First-principles data

r²SCAN+rVV10 predicts that Mo4VSTe9 (Cm) has a density of 7.021 g cm⁻³, a mean distance to the closest neighbouring atom of 2.624 Å, an a-axis length of 23.34 Å, a lattice constant b of 3.478 Å, a length of lattice vector c of 9.431 Å and a β angle of the conventional unit cell of 93.54 deg.
r2SCAN gives RuAgCo (Pmm2) (remark: doubtful: two programs disagree under PBEsol) an absorption index k at 589 nm of 4.697 and an absorption index k at 193 nm of 1.931.
PET-OMat-S (machine-learned potential) predicts that Ag3HfTi (P4mm) has a minimum optical phonon frequency ω_min at the Γ point (imaginary modes negative) of 50.93 1/cm.
HSE06 gives Cu2Nb (I4/mmm) a calculated E_g of 0.00 eV.
r2SCAN predicts that AgNb4 (Fmmm) has a density of 8.957 g cm⁻³, a mean distance to the closest neighbouring atom of 2.776 Å, an a-axis length of 3.365 Å, a lattice constant b of 4.415 Å, a length of lattice vector c of 23.93 Å and a mean distance between the silver site and the 14 closest atoms of 3.047 Å.
HSE06 predicts that MgSbS2I (C2/m) has a formation energy of -0.81 eV/atom.
r2SCAN predicts that AgO3Y (R-3c) has a formation energy of -1.85 eV/atom.
PET-OMat-S (machine-learned potential) predicts that AuCuNi2Sn4 (P-31m) has a polycrystalline shear wave velocity of 1.918 km/s and a Θ_D (elastic) of 239.3 K.
GW (G0W0 from PBE) gives BrH phase III (biaxial ε_∥ = -2.4%, (001) plane) a calculated minimum vertical band gap of 7.055 eV.
PBEsol predicts that Ag2Ca2GaSn3 (Cm) (at 0.5 gigapascals) has a volume of 22.9 Å3/atom.
vdW-DF predicts that O4SiW (Pmm2) (Pmm2 ordering, 40% unlike pairs) (remark: doubtful: it includes the strain energy of another functional's geometry) has a formation energy of -2.16 eV/atom.
MVS predicts that Al2AsGaIn3N5 (Cm) (-1.5% [010] uniaxial strain) has a density of states within about 0.4 eV of the Fermi energy of 0.072 states/eV per atom.
r2SCAN predicts that Al2Cu3Ni (Pmmm) has a minimum optical phonon frequency ω_min at the Γ point (imaginary modes negative) of 137.5 1/cm.
PET-OMat-S (machine-learned potential) predicts that BaPdRhGe2 (F222) (remark: doubtful: it relaxed to a cell whose proportions differ from the given one's by over 8%) has a volume of 22.5 Å3/atom.
r2SCAN predicts that ordered In0.625Ga0.375As0.625Sb0.375 (R3m) (under biaxial strain of +2.4% in the (0001) plane, other dimensions fixed) has a mean distance to the closest neighbouring atom of 2.649 Å, a min. As–1NN distance of 2.477 Å and a longest As–X distance (X = first-shell neighbor) of 2.701 Å.
MACE-MPA-0 (machine-learned potential) gives In2Ga2GeO8 (C2/m) a formation energy of -1.85 eV/atom.
SCAN predicts that Cs2CdGeTe4 (I-42m) has a directional harmonic mean hole mass ⟨1/m_h*⟩⁻¹ of 0.578 m_e.
LDA predicts that AsIn3PSb (Pm) (remark: doubtful: it includes the strain energy of another functional's geometry) has a formation energy of -0.14 eV/atom.
PBEsol gives Be2Hf (P6/mmm) (+0.75% [11-20] uniaxial strain) (remark: without LO-TO splitting) a highest Γ-point phonon frequency of 628 1/cm.
PBEsol gives Sc2AlGaN4 (Pm) a CBM effective mass of 0.33 m_e.
r2SCAN gives ordered In0.8Al0.2P0.8Sb0.2 (Imm2) (at 4 gigapascals) an onset energy of strong light absorption (abs. coeff. 10/μm) of 2.508 eV, an optical reflectance for 589 nm light of 31.60 %, a refractive index at 589 nm of 3.549 and an absorption index k at 193 nm of 2.585.
LDA gives a 2D sheet of ClOV (under an in-plane biaxial strain of +1.2%) an electron work function of 5.35 eV.
MACE-MPA-0+D3(BJ) (machine-learned potential) gives Hg3Mg2S6Zn (P3m1) a volume of 23.7 Å3/atom.
HSE06 predicts that Au3Co3Sn2 (Pm) (+2% [010] uniaxial strain) has a calculated E_g of 0.00 eV.
r2SCAN gives CrPt6Sn (P4/mmm) (fixed CrRh6Sn cell) a magnetization M of 0.40 μ_B/atom.
PET-OMat-S (machine-learned potential) gives CuTiZr (Cmmm) a volume of 17.5 Å3/atom.
r²SCAN+SOC predicts that Cu2GeSb2Sr (P-3m1) has a density of states within about 0.2 eV of the Fermi energy of 0.103 states/eV per atom.
HSE06+D3(BJ) predicts that CH3F (P2_1/c) (at 2 gigapascals) (remark: doubtful: the cells may differ in a second way, such as a distortion that only some of them made, so their differences needn't come from the stated change) has a calculated E_g of 9.00 eV.
HSE06 predicts that Pd3Sc4 (R-3m) has a stiffness matrix element C33 of 129.5 GPa, a stiffness matrix element C44 of 49.82 GPa, a ν (Hill average) of 0.328, a polycrystalline longitudinal sound velocity of 4.925 km/s, a polycrystalline shear wave velocity of 2.492 km/s and a Θ_D (elastic) of 307.2 K.
PBEsol predicts that SrCaSe4 (C2/m) has a formation energy of -1.26 eV/atom.
r2SCAN gives V4CdO10 (Amm2) (+0.75% uniaxial strain along [001]) a longest Cd–X distance (X = first-shell neighbor) of 2.214 Å and an avg. transverse strain ε_T of -0.095 %.
PBEsol gives CLaRu2Zn2 (P4/mmm) a volume of 15.4 Å3/atom.